Computed values

crystal	space group	functional	result
C4O8N8Cl4	P21/c, No. 14	r2SCAN+rVV10	⟨q_Bader⟩(C) 0.86 e; ⟨q_Bader⟩(O) -0.42 e; ⟨q_Bader⟩(N) -0.04 e; ⟨q_Bader⟩(Cl) 0.07 e
LuCuSb2	P4/nmm	r2SCAN	volume 22.0 Å³ per atom
TlBeCl3	C2/m, No. 12	r2SCAN+rVV10	electron effective mass mn* (density of states) 0.57 m0; 300 K effective density of conduction-band states NC 1.1e+19 cm^-3; splitting between the lowest and second-lowest conduction bands 0.54 eV; valence-band hole effective mass 2.0 m0; hole DOS effective mass 2.6 m0; VB effective density of states at 300 K 1e+20 cm^-3
IrZn4	Im-3m, No. 229	r2SCAN	density of states at the Fermi level 0.48 per eV per atom
Ca2Ni3GaAs4	P-4m2, No. 115	r2SCAN	reflectance trough wavelength 540 nm; reflectance at the dip 35 %
ZrNbFe4	F-43m, No. 216	r2SCAN	magnetization 1.03 T; P(EF) 24 %
AuAlTe2	P-1, No. 2	r2SCAN+rVV10	Au 5d orbital occupancy per atom 9.7; band center ε_5d − E_VBM of occupied Au states -4.21 eV; Al 3p orbital occupancy per atom 2.0; Te 5s orbital occupancy per atom 1.8; band center ε_5s − E_VBM of occupied Te states -10.95 eV; Te 5p orbital occupancy per atom 4.3
La2NiTe	R-3m, No. 166	r2SCAN+rVV10	absorption cross section per particle volume (C_abs/V) for a small sphere immersed in water, 400 to 700 nm 13 μm²/μm³; absorption cross section per particle volume (C_abs/V) for a small sphere immersed in water, 700 to 1350 nm 11 μm²/μm³